Computed values

(01-11)-oriented trigonal Sn$_{3}$AsTe$_{2}$ surface (P-3m1) / DFT-PBEsol / specific surface energy 0.36 J m-2
(331)-oriented zinc blende BN surface / r2SCAN+rVV10 (remark: may be polar) / specific surface energy 4.35 J m-2
(001)-oriented orthorhombic Pd$_{2}$GeAs surface (Pmn2$_{1}$) / DFT-r2SCAN / specific surface energy 0.77 J m-2
(130)-oriented orthorhombic K$_{2}$Cu$_{3}$Se$_{3}$ surface (Cmc2$_{1}$) / r2SCAN+rVV10 (remark: perhaps lowered by a distortion) / specific surface energy 0.31 J m-2